Simulation summary

Q: What does r2SCAN give for an O atom (bonded to 1 In and 2 Ga; 3.22 Å from the defect) at an O vacancy holding one H (charge +1; as H on metal; the missing O was bonded to 2 In and 1 Ga; nearest metals Ga at 1.9 Å, In at 2.1 Å, In at 2.4 Å, Ga at 3.0 Å and In at 3.1 Å) in a-In-Ga-O (cation ratio In:Ga = 2:1) (remark: such values missed their lab check; a learned potential made the glass)?
A: The C_Q(¹⁷O) is 4.67 MHz and the asymmetry parameter η of the electric field gradient tensor is 0.51.

Q: What does r2SCAN give for an O atom (bonded to 3 In and 1 Zn at 2.01 to 2.22 Å) in a-In-Zn-O (cation ratio In:Zn = 5:1) (quenched structure 7, no defects) (remark: such values missed their lab check; a learned potential made the glass)?
A: The C_Q(¹⁷O) is -1.96 MHz and the asymmetry parameter η of the electric field gradient tensor is 0.17.